Calculated properties

| Formula | Space group | Theory | Result |
|---|---|---|---|
| GdMoO$_4$Br | #2 | DFT-r2SCAN | second-order elastic constant C$_{11}$ 102 GPa; second-order elastic constant C$_{12}$ 19.4 GPa; second-order elastic constant C$_{13}$ 41.8 GPa; second-order elastic constant C$_{22}$ 126 GPa; second-order elastic constant C$_{23}$ 20.0 GPa; second-order elastic constant C$_{33}$ 112 GPa |
| Sr$_2$FeCrO$_6$ | #1 | r²SCAN+U | second-order elastic constant C$_{44}$ 94.3 GPa; second-order elastic constant C$_{55}$ 96.4 GPa; second-order elastic constant C$_{66}$ 45.5 GPa; second-order elastic constant C$_{14}$ 4.4 GPa; second-order elastic constant C$_{15}$ -11.3 GPa; second-order elastic constant C$_{16}$ 24.3 GPa |